bare hexagonal La2O3(0001), O atom (bonded to C, and to 2 La of the surface) of intact adsorbed acetic acid, coverage 0.83 per nm² by r2SCAN on r2SCAN+rVV10 geometries (remark: at best metastable, as a reacted form is lower; a little less sure, as it converged slowly) → O Bader charge (core-hole state, incl. hole charge) -0.75 e, adsorbate Bader electron gain in the core-hole state (overstates charge transfer) 0.29
(0001)-oriented α-Al2O3 with its surface hydroxylated to 15.3 bridging OH per nm², surface O atom (bonded to H and Al, and to Ga of the adsorbate; donating 2 H bonds to O; 0.2 Å above the adsorbate-free surface's top heavy atom) beside intact adsorbed GaBr3, areal coverage of 0.73 per square nanometer by r2SCAN on r2SCAN+rVV10 geometries → ground-state QTAIM charge of O -1.44 e, O Bader charge (core-hole state, incl. hole charge) -0.91 e
α-quartz GeO2 (P3121), Al on Ge's site next to Si on Ge's site, charge -1 by r2SCAN → q_Bader(O) for one atom 0.6 Å from the defect center -1.62 e, q_Bader(O) for one atom 2.2 Å from the defect center -1.40 e, q_Bader(O) for one atom 2.3 Å from the defect center -1.44 e, q_Bader(O) for one atom 2.6 Å from the defect center -1.45 e, q_Bader(O) for one atom 2.8 Å from the defect center -1.40 e, avg. Bader charge (2 O sites, 2.9 Å from defect center) -1.42 e
clean Ge(100)-p(2×2) surface with asymmetric dimers, O atom (in C5O5W; bonded to C; 5.1 Å above the adsorbate-free surface's top heavy atom) of reacted W(CO)6 (split into C5O5W (on Ge) and CO (on Ge)), areal coverage of 0.78 per square nanometer by r2SCAN on r2SCAN+rVV10 geometries (remark: other products may be lower; less sure, as electrons probably drifted into a level that the hole pulls down) → O Bader charge (core-hole state, incl. hole charge) -0.68 e, adsorbate Bader electron gain in the core-hole state (overstates charge transfer) 0.32
bare Al(111) slab, O atom (in C4O4W; bonded to C; one of 4 alike) of the adsorbed product of the step W(CO)5* → W(CO)4* + CO* (earlier: W(CO)6 dissociates at its bond to CO), areal coverage of 0.91 per square nanometer by r2SCAN on r2SCAN+rVV10 geometries (remark: the product may have lower forms) → ground-state QTAIM charge of O -1.14 e, range of initial-state O 1s core-level shifts among like atoms (max − min) 0.27 eV
monoclinic ZrO2, pair made of a gallium-on-zirconium substitution and a strontium-on-zirconium substitution, charge state -3 by r2SCAN → q_Bader(O) for one atom 1.0 Å from the defect center -1.31 e, q_Bader(O) for one atom 2.2 Å from the defect center -1.31 e, q_Bader(O) for one atom 2.3 Å from the defect center -1.31 e, q_Bader(O) for one atom 2.6 Å from the defect center -1.35 e, q_Bader(Zr) for one atom 2.9 Å from the defect center 2.63 e, q_Bader(Zr) for one atom 3.0 Å from the defect center 2.65 e
bixbyite In2O3, pair made of a titanium-on-indium substitution and an oxygen self-interstitial, charge +1, on the In site with 6 O at 2.13 to 2.23 Å, atom: O with 1 O at 1.47 Å, 1 Ti at 1.98 Å and 1 In at 2.18 Å, part of the defect by r2SCAN → O Bader charge q (ground state) -0.64 e, Δq_Bader(O) relative to the pristine bulk 0.65 e
pristine rutile TiO2(110), O atom (in CHO2; bonded to C, and to Ti of the surface; one of 2 alike) of reacted HCOOH (split into CHO2 (on Ti) and H (on O)), areal coverage of 0.87 per square nanometer by r2SCAN on r2SCAN+rVV10 geometries (remark: other products may be lower) → ground-state QTAIM charge of O -1.20 e, O Bader charge (core-hole state, incl. hole charge) -0.71 e, adsorbate Bader electron gain in the core-hole state (overstates charge transfer) 0.27
TaSi2 (P6222, no. 180), oxygen interstitial defect, other low-energy O position, 2 Si + 2 Ta coordination, distance to nearest ideal Si site 1.40 Å by r2SCAN → q_Bader(O) -1.68 e, O Bader volume 9.3 Å3
(0001) surface of β-Si3N4 with OH and NH coverages of 6.0 and 6.0 nm⁻², surface O atom (bonded to Si, and to Zr of the adsorbate; accepting an H bond from N; 0.1 Å above the adsorbate-free surface's top heavy atom) beside reacted Zr(NEtMe)4 (turned into C12H33N4Zr (with H from the slab, on O)), areal coverage of 0.67 per square nanometer by r2SCAN on r2SCAN+rVV10 geometries (remark: the surface is metastable, as it has a lower form; other products may be lower) → ground-state QTAIM charge of O -1.55 e, O Bader charge (core-hole state, incl. hole charge) -0.90 e
quartz (SiO2) (P3221, no. 154), pair made of a gallium-on-silicon substitution and a lithium interstitial defect, charge state 0 by r2SCAN → avg. Bader charge (2 O sites, 1.3 Å from defect center) -1.52 e, q_Bader(O) for one atom 2.7 Å from the defect center -1.48 e, avg. Bader charge (2 Si sites, 2.8 Å from defect center) 3.25 e, q_Bader(O) for one atom 2.8 Å from the defect center -1.48 e, avg. Bader charge (2 O sites, 3.1 Å from defect center) -1.64 e, avg. Bader charge (2 O sites, 3.6 Å from defect center) -1.64 e
monoclinic HfO2(001) between Ti3AlC(001) electrodes, O atom (bonded to 3 Hf at 1.98 to 2.13 Å; 3.4 Å from the defect's centre; 4.3 Å into the monoclinic HfO2(001) from the electrode's outer plane) at Nb on Hf's site (2.2 Å into the monoclinic HfO2(001) from the electrode's outer plane) in a stack by r2SCAN (remark: one small model of the interface; the stack's own moments are left out) → ground-state QTAIM charge of O -1.32 e, occupancy gain of the atom carrying the core hole (states within about ±1 eV of E_F) 0.00
hydroxylated wurtzite ZnO(0001) with a bridging OH density of 5.6 × 10¹⁴ cm⁻², surface O atom (bonded to 3 Zn, and to In of the adsorbate; level with the adsorbate-free surface's top heavy atom; one of 2 alike) beside the adsorbed product of the step O-H* + O-InMe2* → (O)2InMe* + CH4 (earlier: InMe3 binds at O-H and loses Me as CH4), areal coverage of 0.92 per square nanometer by r2SCAN on r2SCAN+rVV10 geometries (remark: the slab has an unscreened polarization field; the product may have lower forms) → ground-state QTAIM charge of O -1.29 e, O Bader charge (core-hole state, incl. hole charge) -0.81 e, range of initial-state O 1s core-level shifts among like atoms (max − min) 0.11 eV
bare Pd(111) slab, O atom (in OH; bonded to H, and to 3 Pd of the surface) of the adsorbed product of the step H2O → OH* + H* (H2O dissociates at a bond to H), areal coverage of 0.95 per square nanometer by r2SCAN on r2SCAN+rVV10 geometries (remark: the product may have lower forms) → ground-state QTAIM charge of O -1.13 e, O Bader charge (core-hole state, incl. hole charge) -0.81 e, adsorbate Bader electron gain in the core-hole state (overstates charge transfer) 0.53
hydroxylated m-HfO2(-111) with terminal and bridging OH coverages of 2.3 and 2.3 nm⁻², O atom (in C10H14IrO4; bonded to C and Ir, and to Hf of the surface) of the adsorbed product of the step O-H* + Ir(acac)3 → O-Ir(acac)2* + Hacac, areal coverage of 0.76 per square nanometer by r2SCAN on r2SCAN+rVV10 geometries (remark: the product may have lower forms) → ground-state QTAIM charge of O -1.18 e, O Bader charge (core-hole state, incl. hole charge) -0.74 e, adsorbate Bader electron gain in the core-hole state (overstates charge transfer) 0.18
4H-SiC (11-20), clean, O atom (bonded to H and C, and to Si of the surface) of intact adsorbed MeOH, areal coverage of 0.93 per square nanometer by r2SCAN on r2SCAN+rVV10 geometries (remark: at best metastable, as a reacted form is lower) → ground-state QTAIM charge of O -1.35 e, O Bader charge (core-hole state, incl. hole charge) -0.86 e, adsorbate Bader electron gain in the core-hole state (overstates charge transfer) 0.28
Ru(0001)-p(2×2)-O (θ = 1/4, hcp sites), surface O atom (bonded to 3 Ru, and to W of the adsorbate; level with the adsorbate-free surface's top heavy atom) beside intact adsorbed WOCl4, areal coverage of 0.99 per square nanometer by r2SCAN on r2SCAN+rVV10 geometries (remark: at best metastable, as a reacted form is lower) → ground-state QTAIM charge of O -1.00 e, O Bader charge (core-hole state, incl. hole charge) -0.71 e
TaN(001)/a-Al2O3/TaN(001) stack with 4.8 extra O atoms per nm², O atom (bonded to 3 Al at 1.80 to 1.82 Å; 5.2 Å from the defect's centre; 3.8 Å into the amorphous Al2O3 from the electrode's outer plane) at an O vacancy (2.0 Å into the amorphous Al2O3 from the electrode's outer plane) in a stack by r2SCAN (remark: one small model of the interface; the stack has a lower, rebuilt form; includes a wider rearrangement of the stack) → ground-state QTAIM charge of O -1.73 e, occupancy gain of the atom carrying the core hole (states within about ±1 eV of E_F) 0.00
wurtzite BeO (P63mc), B on Be's site next to interstitial H, charge 0, atom: O with 3 Be at 1.57 Å, 2.4 Å from the defect by r2SCAN → O Bader charge q (ground state) -1.68 e, Δq_Bader(O) relative to the pristine bulk 0.04 e
HfZrO4 (Pc), Mg on Hf's site next to Ta on Hf's site, polar orthorhombic phase, Hf and Zr in alternate (001) planes, charge -1 by r2SCAN → q_Bader(O) for one atom 0.9 Å from the defect center -1.24 e, q_Bader(O) for one atom 2.1 Å from the defect center -1.34 e, q_Bader(O) for one atom 2.4 Å from the defect center -1.35 e, q_Bader(O) for one atom 2.5 Å from the defect center -1.29 e, q_Bader(O) for one atom 2.6 Å from the defect center -1.31 e, q_Bader(O) for one atom 2.7 Å from the defect center -1.33 e
β-Ga2O3, pair made of a lithium-on-gallium substitution and a sulfur-on-oxygen substitution, charge state -2, O site with 3 Ga neighbours at 1.84–1.94 Å and Ga site with 4 O neighbours at 1.84–1.87 Å by r2SCAN → avg. Bader charge (3 O sites, 2.3 Å from defect center) -1.33 e, avg. Bader charge (2 Ga sites, 2.9 Å from defect center) 1.85 e, avg. Bader charge (2 Ga sites, 3.0 Å from defect center) 1.90 e, avg. Bader charge (2 O sites, 3.1 Å from defect center) -1.30 e, avg. Bader charge (2 Ga sites, 3.7 Å from defect center) 1.90 e, avg. Bader charge (2 Ga sites, 3.8 Å from defect center) 1.98 e
additional O atom in a-Ni60Nb40, in one cell, at the most stable site, with nearby atoms Ni 2.03, Nb 2.07, Nb 2.14, Nb 2.15, Nb 2.15 Å away by r2SCAN (remark: a learned potential made the glass) → Bader atomic charge q(O) -1.28 e, rough estimate of the partial volume of oxygen 5.5 Å3, Δr_max over all host atoms (found for Ni) 0.52 Å
cubic Sc2O3 (Ia-3, no. 206), pair made of a zirconium-on-scandium substitution and a vacancy on the scandium sublattice, charge -2, on the Sc site with 6 O at 2.12 Å and the Sc site with 6 O at 2.08 to 2.16 Å, atom: O with 2 Sc at 2.02 to 2.03 Å and 1 Zr at 2.06 Å, 2.1 Å from the defect by r2SCAN → O Bader charge q (ground state) -1.31 e, Δq_Bader(O) relative to the pristine bulk 0.07 e
amorphous Ta2O5 with 4.7 OH groups/nm², surface O atom (bonded to 2 Ta; 1.9 Å below the adsorbate-free surface's top heavy atom) beside the adsorbed product of the step O-H* + O-Ti(NMe2)3* → (O)2Ti(NMe2)2* + HNMe2 (earlier: Ti(NMe2)4 binds at O-H and loses NMe2 as HNMe2), areal coverage of 0.79 per square nanometer by r2SCAN on r2SCAN+rVV10 geometries (remark: one small patch, and a learned potential made the glass; the surface is metastable, as it has a lower form; the product may have lower forms) → ground-state QTAIM charge of O -1.15 e, O Bader charge (core-hole state, incl. hole charge) -0.71 e
Mo(110)/a-SiO2/Mo(110) stack with 1.8 extra O atoms per nm², O atom (bonded to 1 Si at 1.61 Å and 1 Ti at 1.89 Å with an angle of 99°; bonded to the added Ti; 3.3 Å into the amorphous SiO2 from the electrode's outer plane) at Ti on Si's site (2.5 Å into the amorphous SiO2 from the electrode's outer plane) in a stack by r2SCAN (remark: one small model of the interface; the stack has a lower, rebuilt form; includes a wider rearrangement of the stack) → ground-state QTAIM charge of O -1.47 e, occupancy gain of the atom carrying the core hole (states within about ±1 eV of E_F) -0.01
hafnon (HfSiO4), pair made of a phosphorus-on-silicon substitution and a vacancy on the hafnium sublattice, charge -3, atom: O with 1 Si at 1.58 Å and 1 Hf at 2.05 Å, 2.2 Å from the defect by r2SCAN → O Bader charge q (ground state) -1.44 e, Δq_Bader(O) relative to the pristine bulk 0.04 e
GaAs(110) with 1 ML of OH on Ga and 1 ML of H on As (1 ML = one per top-layer atom of that element), surface O atom (bonded to Ga, and to W of the adsorbate; 0.1 Å below the adsorbate-free surface's top heavy atom) beside the adsorbed product of the step O-H* + WF6 → O-WF5* + HF, areal coverage of 0.74 per square nanometer by r2SCAN on r2SCAN+rVV10 geometries (remark: the surface is metastable, as it has a lower form; the product may have lower forms) → ground-state QTAIM charge of O -1.07 e
bare zinc-blende ZnS(110), O atom (bonded to Mo, and to Zn of the surface; one of 2 alike) of intact adsorbed MoO2Cl2, areal coverage of 0.82 per square nanometer by r2SCAN on r2SCAN+rVV10 geometries → ground-state QTAIM charge of O -0.86 e
MgO (Fm-3m, no. 225), pair made of a gallium-on-magnesium substitution and a vacancy on the magnesium sublattice, charge state -1 by r2SCAN → avg. Bader charge (2 O sites, 1.5 Å from defect center) -1.54 e, avg. Bader charge (2 O sites, 2.6 Å from defect center) -1.60 e, avg. Bader charge (2 O sites, 2.7 Å from defect center) -1.65 e, avg. Bader charge (2 O sites, 3.3 Å from defect center) -1.61 e, avg. Bader charge (2 O sites, 3.4 Å from defect center) -1.65 e, avg. Bader charge (4 Mg sites, 3.8 Å from defect center) 1.67 e
Si(100)-2×1 surface saturated with H–Si–Si–OH dimers, all oriented the same way within a row, surface O atom (bonded to H and Si, and to Ti of the adsorbate; donating an H bond to O; 0.1 Å above the adsorbate-free surface's top heavy atom) beside intact adsorbed TiI4, areal coverage of 0.85 per square nanometer by r2SCAN on r2SCAN+rVV10 geometries (remark: the surface is metastable, as it has a lower form) → ground-state QTAIM charge of O -1.51 e, O Bader charge (core-hole state, incl. hole charge) -0.97 e
TiN(111)–monoclinic HfO2(001)–TiN(111) sandwich structure, O atom (bonded to 2 Hf at 2.15 to 2.17 Å and 3 Ti at 2.15 to 2.42 Å; 3.1 Å from the defect's centre; 1.4 Å outside the electrode's outer plane) at interstitial N (1.4 Å outside the electrode's outer plane) in a stack by r2SCAN (remark: one small model of the interface) → ground-state QTAIM charge of O -1.48 e
rhombohedral AlLaO3, pair made of a calcium-on-lanthanum substitution and a magnesium-on-aluminum substitution, charge state 0 by r2SCAN → q_Bader(O) for one atom 3.1 Å from the defect center -1.51 e, avg. Bader charge (2 O sites, 3.2 Å from defect center) -1.54 e, q_Bader(O) for one atom 3.3 Å from the defect center -1.51 e, q_Bader(Al) for one atom 4.0 Å from the defect center 2.52 e, q_Bader(O) for one atom 4.0 Å from the defect center -1.57 e, avg. Bader charge (2 O sites, 4.1 Å from defect center) -1.57 e